{"formula": "CH3C(O)CHC(CH2)O* + O* -> CH2C(O)CHC(CH2)O* + OH* on Ru (10-11)", "xc": "harmonic transition-state theory on r2SCAN+rVV10//rev-vdW-DF2", "remark": "the same calculation in rev-vdW-DF2 missed its lab check on barriers", "log10 of the forward rate coefficient in s⁻¹ per surface site at 200 °C, for unit coverages of the reactants": 3.5, "log10 of the forward rate coefficient in s⁻¹ per surface site at 300 °C, for unit coverages of the reactants": 5.1, "log10 of the forward rate coefficient in s⁻¹ per surface site at 400 °C, for unit coverages of the reactants": 6.3, "log10 of the reverse rate constant in s⁻¹ at 300 °C, per site at unit coverages": 4.9}
{"formula": "the reaction Me-amd* + O* → CH3NC(CH3)NCH2* + OH* on Rh(111)", "case": "Me-amd: N,N'-dimethylacetamidinate", "xc": "harmonic transition-state theory on optB88-vdW//rev-vdW-DF2", "remark": "the same calculation in rev-vdW-DF2 missed its lab check on barriers", "log10 of the forward rate coefficient in s⁻¹ per surface site at 200 °C, for unit coverages of the reactants": 0.8, "log10 of the forward rate coefficient in s⁻¹ per surface site at 300 °C, for unit coverages of the reactants": 2.9, "log10 of the forward rate coefficient in s⁻¹ per surface site at 400 °C, for unit coverages of the reactants": 4.4, "log10 of the reverse rate constant in s⁻¹ at 300 °C, per site at unit coverages": 2.4}
{"formula": "the reaction MoO2Cl2* → MoO2Cl* + Cl* on Mo(110) precovered with 5.3 H per nm²", "case": "1.12 nm² cell", "xc": "harmonic transition-state theory on r2SCAN+rVV10//rev-vdW-DF2", "remark": "the same calculation in rev-vdW-DF2 missed its lab check on clean surfaces' barriers; it may split as it lands; may be too fast, as any rise to the separated fragments isn't counted", "log10 k_fwd (s⁻¹) at 200 °C": 8.3, "log10 k_fwd (s⁻¹) at 300 °C": 9.1, "log10 k_fwd (s⁻¹) at 400 °C": 9.7}
{"formula": "the reaction Ir(Me-amd)* → Ir(CH3NC(CH3)NCH2)* + H* on Ir(111)", "case": "Me-amd: N,N'-dimethylacetamidinate", "xc": "harmonic transition-state theory on optB88-vdW//rev-vdW-DF2", "remark": "the same calculation in rev-vdW-DF2 missed its lab check on barriers", "log10 k_fwd (s⁻¹) at 200 °C": 2.7, "log10 k_fwd (s⁻¹) at 300 °C": 4.2, "log10 k_fwd (s⁻¹) at 400 °C": 5.3, "log10 of the reverse rate constant in s⁻¹ at 300 °C, per site at unit coverages": 3.6}